Simulation summary

| crystal | symmetry | case | theory | remark | formation energy from the elements [eV atom⁻¹] |
|---|---|---|---|---|---|
| hexagonal ordered Sn0.5Si0.5O2 | P63mc | - | MACE-MPA-0 (machine-learned potential) | - | -2.13 |
| trigonal tungsten niobium carbide (W2NbC3) | P-3m1 | - | r²SCAN+D3(BJ) | - | -0.10 |
| titanium vanadium sulfide (TiVS4) | - | ultrathin sheet | DFT (PBEsol) | - | -1.11 |
| orthorhombic GaAl2BN4 | Amm2 | - | PBEsol+D3(BJ) | doubtful: it includes the strain energy of another functional's geometry | -0.42 |
| trigonal InGaBP3 | P3m1 | - | PET-OMAD-S (machine-learned potential) | - | -0.04 |
| Zr3Ti3MoN7 | Cm | - | WC | doubtful: it includes the strain energy of another functional's geometry | -1.67 |
| tetragonal lutetium scandium aluminum oxide (Lu2ScAlO6) | I4/m | - | PBE+rVV10L | doubtful: it includes the strain energy of another functional's geometry | -3.31 |
| tetragonal barium hafnium lead oxide (Ba2HfPbO6) | P4/mmm | - | DFT (PBEsol) | - | -2.63 |
| tetragonal intermetallic Mn3Rh3Sn2 | P4mm | - | DFT (PBE) | doubtful: it includes the strain energy of another functional's geometry | 0.02 |
| trigonal Al2GaP2As | P3m1 | - | PBE+D3(BJ) | - | -0.50 |
| Cd3HgZn2Se6 | P3m1 | - | vdW-DF-cx | doubtful: it includes the strain energy of another functional's geometry | -0.47 |
| monoclinic ordered AsSbSe0.5Te2.5 | Cm | - | PBE+D3(BJ) | - | -0.04 |
| tetragonal ZnSiSb2 | P4/mmm | - | DFT (PBEsol) | - | 0.34 |
| hexagonal Al2B2N3P | P-6m2 | - | rev-vdW-DF2 | - | 0.88 |
| CoNi7Ge4Si4 | Pm | - | DFT (PBEsol) | - | -0.48 |
| LuScTa2O8 | Cm | - | DFT-LDA | doubtful: it includes the strain energy of another functional's geometry | -3.52 |